Calculated properties

[HSE] TiThO₄ [I4₁/amd]: theoretical least direct gap = 5.73 eV, theoretical band gap with spin-orbit coupling = 5.41 eV, theoretical least direct gap with spin-orbit coupling = 5.55 eV
[r²SCAN] AgMnSnSe4 [Imma]: field gradient Vzz (Sn) = -4.42 ×10²¹ V/m², field gradient's asymmetry (Sn) = 0.43
[r²SCAN] LiSmSn [P63mc]: mean Bader basin volume (Li) = 3.7 Å³, mean Bader basin volume (Sm) = 22.5 Å³, mean Bader basin volume (Sn) = 46.8 Å³
[r²SCAN] Ir2Zn2B [Cmcm]: mean interband ε2 from 800 to 2500 nm = 28
[r²SCAN+rVV10] C₂H₅ClZn [Pbca]: electrons per atom (filled shells, Cl 3p) = 5.7, band centre from the valence band top (filled shells, Cl 3p) = -3.44 eV
[r²SCAN] Al₅Fe₆Nb [Immm] (remark: metallic, and in good metals electrons carry most of the heat): bulk over shear modulus = 1.29, longitudinal sound speed = 6.06 km/s, transverse sound speed = 3.74 km/s, mean sound speed = 4.12 km/s, Debye temperature = 525 K, minimum lattice thermal conductivity = 1.4 W/(m K)
[r²SCAN shifted to the HSE06 gap] NpSr₃Na₂O₆ [C2/m]: refractive index at long wavelengths = 1.81, electronic permittivity = 3.28, refractive index at 589 nm = 1.84, birefringence at long wavelengths = 0.041, birefringence at 589 nm = 0.047, Abbe number = 39
[r²SCAN] Fe₄CrTi₅ [P4/mmm]: mean spins with what they induce (Cr) = 1.45 μB
[r²SCAN] Mg₄YLa₅ [P4/mmm]: elastic constant (C11) = 49.0 GPa, elastic constant (C12) = 24.7 GPa, elastic constant (C13) = 28.3 GPa, elastic constant (C33) = 41.1 GPa, elastic constant (C44) = 33.5 GPa, elastic constant (C66) = 32.8 GPa
[r²SCAN] GaYBa [P4/nmm]: interband ε2 (0.5 eV) = 18, interband ε2 (0.75 eV) = 15, interband ε2 (1 eV) = 23, interband ε2 (1.25 eV) = 19, interband ε2 (1.5 eV) = 15, interband ε2 (2 eV) = 21
[r²SCAN] Zn₄FeSc₅ [P4/mmm]: resistivity times mean free path along worst axis = 39.7 ×10⁻¹⁶ Ω m²
[r²SCAN+U] NiPbF₆ [R3̄]: field gradient Vzz (Pb) = -2.27 ×10²¹ V/m², field gradient's asymmetry (Pb) = 0.01, field gradient Vzz (Ni) = -0.27 ×10²¹ V/m², field gradient's asymmetry (Ni) = 0.16, quadrupole coupling size (Ni) = 1.05 MHz, highest NQR line (Ni) = 0.526 MHz
[r²SCAN] BiHf₂P [R3m]: states at Fermi level with spin-orbit coupling = 0.07 per eV per atom
[r²SCAN] Rb₄SiO₄ [C2/c]: mean Bader basin volume (Rb) = 25.9 Å³, mean Bader basin volume (Si) = 3.0 Å³, mean Bader basin volume (O) = 18.4 Å³
[r²SCAN+rVV10] C₁₀H₉CdNO₈ [P1̄]: bulk over shear modulus = 2.17, longitudinal sound speed = 3.62 km/s, transverse sound speed = 1.93 km/s, mean sound speed = 2.16 km/s, Debye temperature = 302 K, minimum lattice thermal conductivity = 0.92 W/(m K)
[r²SCAN + SOC] Ga₂MgTeSe₆ [C2/c]: valence spin splitting = 0.00 meV, valence spin splitting coefficient α = 0.00 eV Å, conduction spin splitting = 0.00 meV, conduction spin splitting coefficient α = 0.00 eV Å